r2SCAN+rVV10 gives a Si_Ga center (site 6 of 8) in Ga4P3As (R3m) (1 of 24 replaced) a ΔE_sub of 1.7 eV.
BEEF-vdW predicts that a Zn_Si center in Ca4Al3Si (Pmm2) (1 of 4 replaced) has a density of states within about 0.4 eV of the Fermi energy of 0.601 states/eV per atom.
PET-MAD-S 1.6 (machine-learned potential) gives a P_Se center (site 4 of 4) in Pt4SSe4Te3 (P1) (1 of 8 replaced) (remark: doubtful: it includes the strain energy of another functional's geometry) a ΔE_sub of 0.4 eV.
r2SCAN gives BaPt4Al4 (I4/m) a cell volume per atom of 20 A^3/atom.
HSE06 predicts that a 2D form of Pt2SSe2Te (P2_1) (layer count 2) has a conduction-band effective mass of 0.62 m₀.
r2SCAN predicts that a W_Zr center in Hf3ZrN2 (P-3m1) (1 of 6 replaced) has a ΔE_sub of 1.7 eV.
HSE06 predicts that the (110) face of double perovskite NaBa2O6I (5.9 Å slab) has a calculated E_gap of 3.9 eV.
PBEsol+D3(BJ) gives the (100) face of Sr5Se4Te (I4/m) (14.9 Å slab) an ionization potential of 4.2 eV.
r2SCAN predicts that the (100) face of SrRu2SiP (I4mm) (4.1 Å slab) has a γ_surf of 1.8 J/m^2.
HSE06 gives the (001) face of MoSn2O6 (P4_2/mnm) (19.4 Å slab) a magnetization M of 0.1 μB per atom.
HSE06+D3(BJ) gives a 2D form of NbCoTe2 (Cmce) (1 monolayer) an E_vac − EF of 4.7 eV.
HISS predicts that the (100) face of BaAg2SiSe2Te2 (C2) (7.3 Å slab) has an ionization potential of 6.1 eV.
MACE-MPA-0 (machine-learned potential) gives InGa2AlN2P2 (P1) an energy of mixing ΔE_mix (reference states: In3AlN2P2 and Ga3AlN2P2, both in space group Cm) of 16.71 meV per atom.
AK13 gives a W_Lu center in zircon-type LuVO4 (I4_1/amd) (16.7% W doping) a total spin moment ms of the cell of 3 Bohr magnetons and a largest single-site spin moment (m_max) of 1.021 Bohr magnetons.
SevenNet-0 (machine-learned potential) predicts that F substituting for O (site 2 of 8) in Ga3AlSiO8 (Cm) (1 in 16) has a ΔE_sub of 0.7 eV.
r2SCAN gives a Fe_V center in quadruple perovskite CaMn3V4O12 (1 of 8 replaced) a density of states within about 0.4 eV of the Fermi energy of 0.341 states/eV per atom, a near-EF spin polarization of 60.91 %, a total spin moment ms of the cell of 40.98 Bohr magnetons and a largest single-site spin moment (m_max) of 4.021 Bohr magnetons.
r2SCAN predicts that the (100) surface of MgY2Cu2 (P4/mbm) (7.6 Å film) has an average nearest-neighbor distance of 2.701 Å, a separation of the film's two opposite outermost atomic planes of 6.190 Å and a shortest interatomic distance of 2.556 Å.
PBEsol gives a (11-20)-oriented slab of ScTlGeCl6 (~10 Å thick, indexed on the ordered crystal's axes) an electron affinity of 3.7 eV.
r2SCAN predicts that Si substituting for Ge in CaGeP2O8 (C2/c) (1 in 4) has a ΔE_sub of -3.1 eV.
PBEsol predicts that a Ga_Sn center (next to 6 Ag and 6 Sn) in Au2Ag7Sn3 (Amm2) (1 of 9 replaced) has a density of states within about 0.4 eV of the Fermi energy of 0.298 states/eV per atom.
BLYP gives Zr2NiSi3 (Fmmm) a density of states within about 0.4 eV of the Fermi energy of 0.292 states/eV per atom.
HSEsol predicts that the (11-20) surface of TiCoSi4 (R-3m) (3.6 Å film) has an E_vac − EF of 4.7 eV.
r2SCAN+SOC gives CoNiCuAl (F-43m) a density of states within about 0.2 eV of the Fermi energy of 0.656 states/eV per atom.
r2SCAN gives the (110) face of KAuC2 (P4/mmm) (9.0 Å slab) an ionization potential of 5.0 eV.